Calculated properties

A-type lanthanum oxide, strontium–nitrogen complex (Sr_La–N_O), charge +3, spin 1/2, on the O site with 4 La at a mean 2.39 Å, about C1 symmetry, nucleus: La with 7 O at 2.34 to 2.78 Å, 3.78 Å from the atom with the most spin, mean of 2 alike | DD-PBE0 on HSE06 geometries (remark: the isotropic part lacks core polarization) | ¹³⁹La isotropic hyperfine coupling constant 13.0 MHz | anisotropic HF constant b of ¹³⁹La (defined by A∥ = a + 2b) 2.67 MHz